First-principles data

Formula; Method; ΔHf [eV/atom]; measured
D03 Mn₃Si; r2SCAN+rVV10; -0.24; formation enthalpy = -137 kJ/mol (298 K)